Computed values

Calculations on Sr-substituted polar orthorhombic HfO2 with Sr on 3.12% of cation sites and 1.56% of the O sites vacant to compensate it ((001) film, -2% biaxial strain, one Hf31SrO63 SQS) with r²SCAN+rVV10 yield a mean Born dynamical charge of Sr of 2.68 e, a mean Born dynamical charge of Hf of 5.18 e and a mean Born dynamical charge of O of -2.59 e.
With r²SCAN+rVV10, we obtain for Sr-doped tetragonal (P42/nmc) Hf0.5Zr0.5O2 with Sr on 3.12% of cation sites and compensating vacancies on 1.56% of O sites (σ = 0, single SQS configuration, Zr16Hf15SrO63) (remark: the tetragonal cell is distorted, and is tetragonal only on average; the atoms moved further after the cell was relaxed, which leaves some stress) a mean Born dynamical charge of Sr of 2.61 e, a mean Born dynamical charge of Hf of 5.24 e, a mean Born dynamical charge of Zr of 5.38 e and a mean Born dynamical charge of O of -2.66 e.
Calculations on Sr-substituted m-phase ZrO2 (P21/c) with a Sr cation fraction of 3.12% and a compensating O-vacancy fraction of 1.56% (in-plane cell vectors of the polar phase's (001) plane scaled by -3% biaxial strain, own orientation of lowest energy, one special quasi-random Zr31SrO63 cell) with r²SCAN+rVV10 yield a mean Born dynamical charge of Sr of 2.71 e, a mean Born dynamical charge of Zr of 5.29 e and a mean Born dynamical charge of O of -2.65 e.